DFT results

Calculations on orthorhombic platinum silicide ([001] axis strained uniaxially by -1.6%) with DFT-PBE yield a DOS within ~0.2 eV of E_F of 0.238 states/eV per atom, an E(ε) − E(0) of 2.251 meV/atom and a σ_uniaxial (tensile > 0) of -2.923 GPa.